First-principles data

r2SCAN+D4 gives KNaZnO2 (001) in C2/c, No. 15 (8.9 Å film) an ionization potential of 3.79 eV.

HSE06 predicts that a nanosheet of NiC4N2H8O4 in C2/m, No. 12 (1 layer) has an ionization potential of 6.57 eV.

BLYP gives GeSi5 (010) in P2/c, No. 13 (10.9 Å film, hydrogen-capped) (remark: doubtful: the cell's symmetry or starting geometry may have kept it from a lower structure) an ionization potential of 4.78 eV.

HSE06 gives CaAuP (11-20) in P63/mmc, No. 194 (8.5 Å film) an ionization potential of 4.44 eV.

HSE06 predicts that Sr2Zn3O5 (010) in Immm, No. 71 (8.4 Å film) has an ionization potential of 5.22 eV.

r2SCAN+D3(BJ) predicts that a nanosheet of WSSe in Pnnm, No. 58 (3 layers) has an ionization potential of 5.15 eV.

PBEsol gives In2TeS4 (100) in I4/m, No. 87 (14.5 Å film) an ionization potential of 6.04 eV.

r²SCAN predicts that La2CoAlO6 (11-20) in R-3, No. 148 (5.4 Å film) has an ionization potential of 5.40 eV.

r²SCAN gives Fr2SnI4 (001) in I4/mmm, No. 139 (9.6 Å film) an ionization potential of 4.23 eV.

LDA gives ordered In0.5Al0.5Se (110) in P-1, No. 2 (14.1 Å film) an ionization potential of 5.19 eV.

WC gives a nanosheet of WMo4S4Se6 (remark: doubtful) an ionization potential of 5.71 eV.

LDA predicts that strontium trisulfide (100) in Aea2, No. 41 (13.5 Å film) has an ionization potential of 4.62 eV.